Computed values

sample 1 of the Si/amorphous Ti$_{0.62}$Si$_{0.38}$ junction with Si replaced by As at site 9 of the film (neighbour shell of 7 Ti and 1 Si) was studied in a tunnelling model on HSE06 + spin-orbit coupling, where its log₁₀(ρ$_{c}$ in Ω·cm²) equals -9.11. substitutional P on Si site 5 (1 Ti and 4 Si neighbours) in plane 1 of the a-Ti$_{0.50}$Si$_{0.50}$/Si contact (wide sample 6) was studied in a tunnelling model on HSE06 + spin-orbit coupling, where its log₁₀(ρ$_{c}$ in Ω·cm²) equals -9.06.